DFT results

DyHCl2 in P21/m, (10-2) surface by r2SCAN+rVV10 → surface energy σ 0.21 J/m²
orthorhombic strontium calcium fluoride (SrCaF$_{4}$) in Cmc2$_{1}$, (061)-oriented surface by r2SCAN+rVV10 → surface energy σ 0.61 J/m²
monoclinic iron germanide (Fe$_{13}$Ge$_{2}$) in C2/m, (40$\bar{1}$)-oriented surface by r2SCAN → surface energy σ 2.22 J/m²
KAlSb4 in Pnma, (001) surface by r2SCAN (remark: may be polar) → surface energy σ 0.46 J/m²